Calculations on a Sr-on-Hf antisite defect in Hf<sub>3</sub>Sr<sub>2</sub>O<sub>8</sub> [C2/m, #12] (site 4h at 0 0.26 0.5, in the growth that favours it most) with r²SCAN with HSE06 band edges yield a formation energy (charge -1, Fermi level at VBM) of 5.45 eV and a formation energy (charge -2, Fermi level at VBM) of 7.13 eV.
Calculations on Cl on the S site in BiSrS<sub>2</sub>F [P4/nmm, #129] (site 2c at 0.25 0.25 0.81, in the growth that favours it most) with r²SCAN+rVV10 with HSE06 band edges (remark: further charges may be stable; By its imaginary polar vibration the perfect crystal would distort at 0 K, and these numbers are for the undistorted form) yield a formation energy (charge 0, Fermi level at VBM) of 0.28 eV.
With r²SCAN with HSE06 band edges, we obtain for a native N interstitial in GaCa<sub>6</sub>N<sub>5</sub> [P6<sub>3</sub>/mcm, #193] (in the growth that favours it most) (remark: further charges may be stable) a formation energy (charge +3, Fermi level at VBM) of -0.05 eV, a formation energy (charge +2, Fermi level at VBM) of 0.03 eV and a formation energy (charge +1, Fermi level at VBM) of 0.44 eV.
Calculations on a native O interstitial in molybdic oxide [Pna2<sub>1</sub>, #33] (in the growth that favours it most) with r²SCAN with HSE06 band edges yield a formation energy (charge +2, Fermi level at VBM) of -0.04 eV and a formation energy (charge +1, Fermi level at VBM) of 0.87 eV.
With r²SCAN with HSE06 band edges, we obtain for Cl on O's site in Ba4Ta2O9 [P63/m] (site 12i at 0.11 0.36 0.61, in the growth that favours it most) (remark: further charges may be stable) a formation energy (charge +1, Fermi level at VBM) of -2.18 eV.
With r²SCAN with HSE06 band edges, we obtain for S on F's site in tetragonal YOF [P4/nmm] (in the growth that favours it most) a formation energy (charge +2, Fermi level at VBM) of -0.22 eV.
With r²SCAN with HSE06 band edges, we obtain for Nb on Zr's site in Ca3HfZr2N6 [C2/m] (in the growth that favours it most) (remark: further charges may be stable) a formation energy (charge +1, Fermi level at VBM) of -1.43 eV and a formation energy (charge 0, Fermi level at VBM) of -0.01 eV.
Calculations on Ti on the Al site in AlGaF<sub>6</sub> [R-3, #148] (in the growth that favours it most) with r²SCAN with HSE06 band edges yield a formation energy (charge +1, Fermi level at VBM) of -5.40 eV, a formation energy (charge 0, Fermi level at VBM) of 0.24 eV and a formation energy (charge -1, Fermi level at VBM) of 8.90 eV.
Calculations on O on N's site in La3BO3N2 [Pnma] (site 4c at 0.23 0.25 0.53, in the growth that favours it most) with r²SCAN with HSE06 band edges (remark: further charges may be stable) yield a formation energy (charge +1, Fermi level at VBM) of -1.85 eV and a formation energy (charge 0, Fermi level at VBM) of 0.28 eV.
With r²SCAN with HSE06 band edges, we obtain for Ti on the Nb site in Nb<sub>2</sub>Sr<sub>4</sub>O<sub>9</sub> [P6<sub>3</sub>/m, #176] (in the growth that favours it most) (remark: further charges may be stable) a formation energy (charge +1, Fermi level at VBM) of 0.30 eV, a formation energy (charge 0, Fermi level at VBM) of 1.75 eV and a formation energy (charge -1, Fermi level at VBM) of 3.12 eV.
Calculations on Mn on the Zn site in ZnCd<sub>4</sub>Te<sub>5</sub> [R3m, #160] (in the growth that favours it most) with r²SCAN+rVV10 with HSE06 band edges yield a formation energy (charge 0, Fermi level at VBM) of -0.06 eV.
With r²SCAN+rVV10 with HSE06 band edges, we obtain for interstitial Cd in MgCd4S5 [R3m] (in the growth that favours it most) (remark: further charges may be stable) a formation energy (charge +2, Fermi level at VBM) of -1.77 eV, a formation energy (charge +1, Fermi level at VBM) of 0.47 eV and a formation energy (charge 0, Fermi level at VBM) of 2.81 eV.
With r²SCAN with HSE06 band edges, we obtain for Cl on the O site in Zn<sub>7</sub>MgO<sub>8</sub> [P3m1, #156] (site 1b at 1/3 2/3 0.88, in the growth that favours it most) (remark: further charges may be stable) a formation energy (charge 0, Fermi level at VBM) of 0.88 eV.
Calculations on a native Cd interstitial in ZnCd<sub>3</sub>Se<sub>4</sub> [P-43m, #215] (in the growth that favours it most) with r²SCAN+rVV10 with HSE06 band edges (remark: further charges may be stable) yield a formation energy (charge +2, Fermi level at VBM) of -1.12 eV and a formation energy (charge +1, Fermi level at VBM) of 0.51 eV.
With r²SCAN+rVV10 with HSE06 band edges, we obtain for Ce on the In site in Al<sub>3</sub>InSb<sub>4</sub> [P-43m, #215] (in the growth that favours it most) a formation energy (charge -1, Fermi level at VBM) of 3.87 eV.
Calculations on Gd on the Hf site in m-hafnium dioxide (in the growth that favours it most) with r²SCAN with HSE06 band edges yield a formation energy (charge +1, Fermi level at VBM) of 1.55 eV, a formation energy (charge 0, Fermi level at VBM) of 2.14 eV and a formation energy (charge -1, Fermi level at VBM) of 2.87 eV.
Calculations on Re on the Zn site in IGZO [R3m, #160] (in the growth that favours it most) with r²SCAN with HSE06 band edges yield a formation energy (charge +4, Fermi level at VBM) of -6.79 eV, a formation energy (charge +3, Fermi level at VBM) of -5.54 eV and a formation energy (charge +2, Fermi level at VBM) of -2.79 eV.
Calculations on Mn on Cd's site in Hg3CdS4 [I-42m] (in the growth that favours it most) with r²SCAN+rVV10 with HSE06 band edges yield a formation energy (charge +3, Fermi level at VBM) of 0.26 eV, a formation energy (charge +2, Fermi level at VBM) of -0.03 eV, a formation energy (charge +1, Fermi level at VBM) of -0.08 eV and a formation energy (charge 0, Fermi level at VBM) of 0.03 eV.
Calculations on a vanadium-on-Mg antisite defect in VMgBiO<sub>5</sub> [P2<sub>1</sub>/c, #14] (in the growth that favours it most) with r²SCAN with HSE06 band edges (remark: further charges may be stable) yield a formation energy (charge +3, Fermi level at VBM) of -5.85 eV, a formation energy (charge +2, Fermi level at VBM) of -4.55 eV, a formation energy (charge +1, Fermi level at VBM) of -2.52 eV and a formation energy (charge 0, Fermi level at VBM) of 0.68 eV.
With r²SCAN with HSE06 band edges, we obtain for a Ga-on-S antisite defect in chalcopyrite AGS [I-42d, #122] (in the growth that favours it most) (remark: further charges may be stable) a formation energy (charge +3, Fermi level at VBM) of 0.94 eV and a formation energy (charge +2, Fermi level at VBM) of 1.28 eV.
Calculations on lanthanum substituting for barium in HfBaSi3O9 [P-6c2] (under the most favorable growth conditions for the defect) with r²SCAN with HSE06 band edges yield a formation energy (charge +1, Fermi level at VBM) of -3.34 eV and a formation energy (charge -1, Fermi level at VBM) of 8.55 eV.
Calculations on Pb on the Bi site in Bi<sub>2</sub>CaO<sub>4</sub> [C2/c, #15] (site 8f at 0.08 0.26 0.99, in the growth that favours it most) with r²SCAN with HSE06 band edges yield a formation energy (charge +1, Fermi level at VBM) of 0.23 eV.
Calculations on Cl on the O site in Nb<sub>3</sub>AgO<sub>8</sub> [Ibam, #72] (site 8j at 0.01 0.17 0, in equilibrium with the phases into which the crystal would decompose) with r²SCAN with HSE06 band edges (remark: further charges may be stable) yield a formation energy (charge +1, Fermi level at VBM) of 0.20 eV.
Calculations on N on the O site in AgBaP<sub>3</sub>O<sub>9</sub> [P2<sub>1</sub>2<sub>1</sub>2<sub>1</sub>, #19] (site 4a at 0.08 0.4 0.77, in the growth that favours it most) with r²SCAN with HSE06 band edges (remark: further charges may be stable) yield a formation energy (charge 0, Fermi level at VBM) of 2.40 eV.